At the r²SCAN+U level, CrV3O6 (space group P1, #1) (remark: the magnetic order is undecided) shows a net spin moment of 0.0 μ_B/atom.
According to r²SCAN+rVV10, PtHf2S5 (space group P63/mmc) has a net spin moment of 0.0 μ_B/atom.
At the r²SCAN+rVV10 level, Cu4OI2 (space group P-1, #2) shows a net spin moment of 0.0 μ_B/atom.
At the DFT (r2SCAN) level, Li3GaP2 (space group Cmce, #64) shows a net spin moment of 0.0 μ_B/atom.
According to DFT (r2SCAN), RaSnWO6 (space group P-1, #2) has a net spin moment of 0.0 μ_B/atom.
According to DFT (r2SCAN), Cs2MgNbTe4 (space group I-42m, #121) has a net spin moment of 0.0 μ_B/atom.
At the DFT (r2SCAN) level, In2Ta2O5 (space group C2/m, #12) shows a net spin moment of 0.0 μ_B/atom.
At the DFT (r2SCAN) level, SiAs2Se5 (space group P2_1/c, #14) shows a net spin moment of 0.0 μ_B/atom.
According to DFT (r2SCAN), AuAl5Si4 (space group Pm, #6) has a net spin moment of 0.0 μ_B/atom.
At the r²SCAN+rVV10 level, ordered BeTe0.5Se0.5 (space group Pna2_1, #33) shows a net spin moment of 0.0 μ_B/atom.
At the DFT (r2SCAN) level, CaFeCuAs2 (space group P3m1) shows a net spin moment of 0.0 μ_B/atom.
According to r²SCAN+U+rVV10, Tl3MnO4 (space group P63) has a net spin moment of 0.2 μ_B/atom.
At the DFT (r2SCAN) level, Sr3BiO5 (space group P-1, #2) shows a net spin moment of 0.0 μ_B/atom.
According to r²SCAN+rVV10, VSb3S6 (space group C2/m, #12) (remark: the magnetic order is undecided) has a net spin moment of 0.2 μ_B/atom.
At the r²SCAN+rVV10 level, Ce2Co3P2N2 (space group P4/nmm, #129) (remark: the magnetic order is undecided) shows a net spin moment of 0.3 μ_B/atom.
According to DFT (r2SCAN), Nb3NiSi2 (space group P2_1/m, #11) has a net spin moment of 0.0 μ_B/atom.
At the DFT (r2SCAN) level, Mn3SiO8 (space group C2/m, #12) shows a net spin moment of 0.0 μ_B/atom.
According to DFT (r2SCAN), V2Cr3Si (space group Cmmm, #65) has a net spin moment of 0.6 μ_B/atom.
At the DFT (r2SCAN) level, Li4SeO5 (space group I4/m, #87) shows a net spin moment of 0.0 μ_B/atom.
At the r²SCAN+U level, α-NaAlO2 (space group R-3m) shows a net spin moment of 0.0 μ_B/atom.
According to r²SCAN+rVV10, MgScCl4 (space group P2/m, #10) has a net spin moment of 0.0 μ_B/atom.
At the r²SCAN+rVV10 level, Pd2CdPb (space group Fm-3m, #225) shows a net spin moment of 0.0 μ_B/atom.
According to DFT (r2SCAN), NbWCo2 (space group R3m) (remark: the magnetic order is undecided) has a net spin moment of 0.3 μ_B/atom.
According to DFT (PBEsol), ZrMoGa3 (space group C2, #5) has a net spin moment of 0.0 μ_B/atom.